Task: estimate the DFT (PBEsol) result for the AlGaInSb$_3$(010) surface (space group No. 44) (8.9 Å thick).
Answer: nearest-neighbor distance averaged over all atoms 2.685 Å, slab thickness between the outermost nuclei 7.330 Å and shortest interatomic contact 2.639 Å

Task: estimate the WC result for beta-ZrSi (remark: doubtful: it includes the strain energy of another functional's geometry).
Answer: heat of formation -1.00 eV per atom
As measured, ZrSi (phase not stated) has a formation enthalpy of -148 kJ/mol.

Q: What does DFT (PBE) give for TiZrSrBaO$_6$ (space group No. 47)?
A: The cell volume per atom is 13.7 Å³ per atom.

Task: estimate the DFT (PBE) result for the MoW$_2$Si$_6$(100) surface (space group No. 69) (9.1 Å thick).
Answer: DOS near E$_F$ (about ±0.2 eV) 0.513 states/eV per atom

Q: What does DFT (r2SCAN) give for the (111) surface of Ni (space group Fm-3m) (4.0 Å film)?
A: The net spin moment is 0.79 μB/atom.

Task: estimate the DFT (PBE) result for Nb$_4$ScLaK$_2$O$_{12}$ (space group No. 139).
Answer: computed E$_{gap}$ 0.00 eV

Task: estimate the HSE06@PBE result for the InLiO$_2$(001) surface (space group No. 141) (9.5 Å thick).
Answer: computed lowest direct bandgap 3.061 eV

Task: estimate the DFT (LDA) result for a neutral oxygen vacancy in cubic WO$_3$ (32 atoms per supercell) (remark: doubtful: the moment doesn't fit the electron count, so bands are partly filled on this k-mesh).
Answer: total spin magnetic moment of the cell 0.517 μB and largest on-site spin moment 0.097 μB

Task: estimate the DFT (PBE) result for the (100) surface of MoP2 (space group C2/m) (3.7 Å film).
Answer: surface formation energy 1.41 J m⁻²

Q: What does DFT (PBE) give for a neutral nitrogen vacancy in zincblende InN (32 atoms per supercell)?
A: The average nearest-neighbor outward relaxation at the defect site is -0.030 Å and the maximum change in position of a host atom is 0.030 Å.

Q: What does PBE+D3(BJ) give for the (11-20) surface of In2Al3P2As3 (space group R3m) (8.2 Å film)?
A: The E$_{vac}$ − E$_{CBM}$ is 4.08 eV.

Task: estimate the DFT (PBE) result for a gallium dopant on a silicon site (next to 1 Ge and 3 Si) in ordered Ge$_{0.25}$Si$_{0.75}$ (space group No. 156) (substitution level 1/27) (remark: doubtful: it includes the strain energy of another functional's geometry).
Answer: substitution energy 0.35 eV